Calculated properties

PET-OMAD-S (machine-learned potential) predicts that SrLaRu2Pb2 (P4mm) has a min. optical phonon freq. at Γ (imag. as negative) of 50.79 cm⁻¹. EAM (force field) gives Zr5Ni2Au (P-4m2) a min. optical phonon freq. at Γ (imag. as negative) of -31.46 cm⁻¹. r²SCAN gives dhcp Al (P63/mmc) (+2.25% biaxial strain in the (0001) plane) a min. optical phonon freq. at Γ (imag. as negative) of 99.46 cm⁻¹. MACE-MPA-0+D3(BJ) (machine-learned potential) predicts that monoclinic IrSeSO₈ (Cm, monoclinic) has a min. optical phonon freq. at Γ (imag. as negative) of 44.41 cm⁻¹.